Formula  Symmetry  Case  Method  Remark  Result  expt.
Ba2Cu3S5  Cmmm  under biaxial strain of +3% in the (001) plane  PET-MAD-S 1.6 (machine-learned potential)  -  lowest zone-center optical phonon frequency (negative if imaginary) 38.98 cm-1  -
W4C2SiGe  P-6m2  -  DFT-r2SCAN  -  D(E) averaged from about 0.2 eV below to about 0.2 eV above EF 0.462 states/eV per atom  -
Mn2Fe2HfZrSi4  C222  -  r2SCAN+rVV10  -  D(E) averaged from about 0.2 eV below to about 0.2 eV above EF 0.406 states/eV per atom; spin polarisation near the Fermi level 25.67 %; largest single-site spin moment (m_max) 2.732 μB  -
In3BP3Sb  P3m1  on the lattice of Ga3BP3Sb  DFT-HSE06  -  D(E) averaged from about 0.2 eV below to about 0.2 eV above EF 0.128 states/eV per atom  -
Nb2CoAl8  P4/mmm  -  DFT (LDA)  -  D(E) averaged from about 0.4 eV below to about 0.4 eV above EF 0.514 states/eV per atom  -
Hf2NbC2N  I4mm  on the lattice of Hf2ZrC2N  DFT-PBEsol  -  calculated band gap Eg 0.00 eV  -
La2Ag2Al  Immm  -  DFT (LDA)  -  lowest zone-center optical phonon frequency (negative if imaginary) 60.35 cm-1  -
SrAg2Si2  I4/mmm  cell parameters taken from SrAg2Zn2  DFT-r2SCAN  -  ab-plane electron-phonon resistivity at 300 K 22.11 μΩ·cm; c-axis resistivity due to electron-phonon scattering at 300 K 11.38 μΩ·cm; electron-phonon coupling parameter 0.435; electronic mean free path ℓ at 300 K 8.960 nm  -
CdAl4P4Se  R3m  -  MACE-MPA-0 (machine-learned potential)  without LO-TO splitting  maximum zone-center phonon frequency (no LO-TO splitting) 427 cm-1  -
magnesium orthogermanate  Cmc2_1  -  DFT-PBEsol  -  ⟨ε∞⟩ 3.708; n_avg (long-wavelength limit, mean over directions) 1.926  Mg2GeO4 (spinel, Fd-3m): refractive index 1.768 (at 589 nm)
La4NiIn3  Pmm2  -  DFT-PBEsol  -  volume per atom 28.9 Å³/atom  -
V4GaGe  P4/mmm  -  DFT-PBEsol  -  formation energy from the elements -0.30 eV/atom  -
CsRbTeF4Br2  I-4m2  -  DFT-r2SCAN  -  formation energy from the elements -2.18 eV/atom  -
K4InI5  I4/m  -  DFT-HSE06  -  calculated band gap Eg 3.39 eV  -
CsLiHgF6  P3m1  -  DFT-PBEsol  -  lowest zone-center optical phonon frequency (negative if imaginary) -45.61 cm-1  -
CoGe2  Cmce  +1.5% biaxial strain in the (001) plane, other dimensions held  PET-OMat-S (machine-learned potential)  -  lowest zone-center optical phonon frequency (negative if imaginary) 99.59 cm-1  -
CsCd2BO3Cl2  R32  -  DFT-r2SCAN  -  electron band mass 0.54 m_0  -
BaCuSn  P-6m2  -  DFT-HSE06  -  Debye temperature from elastic wave velocities 159.9 K  -
Ti2RhSi2  P4/mbm  -  HISS  -  calculated band gap Eg 0.00 eV  -
BaZrSb2O8  P-3m1  -  HLE16  doubtful  mh* (harmonic average over directions) 3.666 m_0  -
Mn2ReFeB4  Pm  -  DFT-HSE06  -  formation energy from the elements -0.24 eV/atom  -
CrB-type NbB  Cmcm  +3% shear strain between [001] and [010]  DFT-HSE06  -  lowest zone-center optical phonon frequency (negative if imaginary) 219.7 cm-1  -
MnCuPtAu  Pmmm  -  DFT-PBEsol  -  D(E) averaged from about 0.4 eV below to about 0.4 eV above EF 0.289 states/eV per atom; Voigt–Reuss–Hill shear modulus 68.44 GPa; Hill-averaged Young's modulus 182.7 GPa; largest normal-mode wavenumber at the simulation cell's Brillouin-zone center 243.2 cm-1; largest single-site spin moment (m_max) 3.927 μB; Poisson's ratio (Voigt–Reuss–Hill average) 0.335  -
GdSnN  P4/nmm  at 2 GPa  HSEsol  -  lowest zone-center optical phonon frequency (negative if imaginary) 30.13 cm-1  -